compound  space group  method  result
monoclinic C12H16N6O6  P21/c, No. 14  r²SCAN+rVV10  average QTAIM atomic volume of C 7.9 Å3; average QTAIM atomic volume of H 6.0 Å3; average QTAIM atomic volume of O 15.5 Å3; average QTAIM atomic volume of N 11.0 Å3
cubic zirconium pyrophosphate  Pa-3, No. 205  r²SCAN  m_e* (DOS) 2.5 m_e; effective density of states in the conduction band at room temperature 1e+20 cm^-3; energy distance from the lowest conduction band to the next 0.00 eV; m_h 9.4 m_e; valence band DOS mass 21 m_e; valence-band effective DOS at room temperature 2.3e+21 cm^-3
tetragonal Nb6MoCr  I4/mmm, No. 139  r²SCAN  ε′(633 nm) -2.2; imaginary relative permittivity (2nk) at 633 nm 25
Mg2Pd5Au  I4/mmm  r²SCAN  Pd 4d orbital occupancy per atom 9.5; Pd 4d-band center vs. E_F (occupied states) -2.44 eV; Au 5d orbital occupancy per atom 9.8; Au 5d-band center vs. E_F (occupied states) -4.49 eV
orthorhombic Ti3Ga2Sn  Cmmm, No. 65  r²SCAN  formation enthalpy -0.42 eV/atom
orthorhombic La2CoAu  Amm2, No. 38  r²SCAN  free-carrier plasma frequency 3.97 eV; √⟨v_F²⟩ 4.93 ×10⁵ m/s; product of resistivity and mean free path 16.2 ×10⁻¹⁶ Ω m²; minimum plasma frequency 3.70 eV; ω_p,max 4.22 eV; electrical resistivity times electron mean free path (ρ·λ) for transport along the best axis 14.4 ×10⁻¹⁶ Ω m²
monoclinic RbLa(NH2)4  C2/c, No. 15  r²SCAN  ΔE(VB1–VB2) 0.07 eV
tetragonal Mg2Ta2FeCoIr2  P-4m2, No. 115  r²SCAN  ρλ along the worst axis 20.0 ×10⁻¹⁶ Ω m²; charge-current spin polarization P_j 14 %
orthorhombic BiSc6Se4  Cmcm, No. 63  r²SCAN  formation enthalpy -1.47 eV/atom
monoclinic RbLiZrTe3  P21/m, No. 11  r²SCAN  r2SCAN band gap before spin-orbit correction 0.65 eV
tetragonal Sc14MgHf  P4/mmm, No. 123  r²SCAN  calculated band gap 0.00 eV
monoclinic CsV2Br6  C2/m, No. 12  r²SCAN+U+rVV10  free-carrier plasma frequency 0.35 eV; √⟨v_F²⟩ 0.74 ×10⁵ m/s; product of resistivity and mean free path 336 ×10⁻¹⁶ Ω m²; minimum plasma frequency 0.07 eV; ω_p,max 0.51 eV; electrical resistivity times electron mean free path (ρ·λ) for transport along the best axis 162 ×10⁻¹⁶ Ω m²